Simulation summary

Li4B3N3Te2 [P321], (0001) surface; HSE06, with the vacuum from r²SCAN+rVV10; ionisation energy by HSE06 4.34 eV; electron affinity by HSE06 0.95 eV
Be9Te6Se2Br2 [Pmm2], (001) surface; HSE06, with the vacuum from r²SCAN+rVV10; ionisation energy by HSE06 5.77 eV; electron affinity by HSE06 3.24 eV
TiTa2O7 (titanium tantalum oxide) [I-4m2], (001) surface plane; HSE06, with the vacuum from r²SCAN+rVV10; ionisation energy by HSE06 7.62 eV; electron affinity by HSE06 4.44 eV
Na2TlCuO2 (sodium thallium copper oxide) [I4/mmm], (112) surface plane; HSE06, with the vacuum from r²SCAN+rVV10; ionisation energy by HSE06 3.23 eV; electron affinity by HSE06 2.49 eV
CuAl2Te3I [Cm], (010) surface plane; HSE06, with the vacuum from r²SCAN+rVV10; ionisation energy by HSE06 5.52 eV; electron affinity by HSE06 at the most stable face 3.50 eV
CdGa2S4 (cadmium gallium sulfide) [P-42m], (100) surface plane; HSE06, with the vacuum from r²SCAN+rVV10; ionisation energy by HSE06 7.97 eV; electron affinity by HSE06 at the most stable face 4.97 eV
TlNdTe4 (thallium neodymium telluride) [P4/nbm], (001) surface plane, against: water; HSE06, as a correction to r²SCAN+rVV10 (remark: 4f levels left out); ionisation energy by HSE06 3.71 eV; electron affinity by HSE06 3.13 eV
TlBi(AsO4)2 [I-4], (001) surface plane; HSE06, with the vacuum from r²SCAN+rVV10; ionisation energy by HSE06 8.33 eV; electron affinity by HSE06 at the most stable face 5.65 eV
NaPbIO6 [P312], (0001) surface plane; HSE06, with the vacuum from r²SCAN+rVV10; ionisation energy by HSE06 7.58 eV; electron affinity by HSE06 at the most stable face 4.37 eV
KAc3P2Te2 [R-3m], (0001) surface plane; HSE06, with the vacuum from r²SCAN+rVV10; ionisation energy by HSE06 2.64 eV; electron affinity by HSE06 1.54 eV
PIBr4 [R-3m], (0001) surface plane; HSE06, with the vacuum from r²SCAN+rVV10; ionisation energy by HSE06 6.65 eV; electron affinity by HSE06 4.77 eV
NaCaBiCl6 (sodium calcium bismuth chloride) [P312], (2-1-12) surface plane, against: GaAs; HSE06, with the vacuum from r²SCAN+rVV10; ionisation energy by HSE06 7.87 eV; electron affinity by HSE06 3.14 eV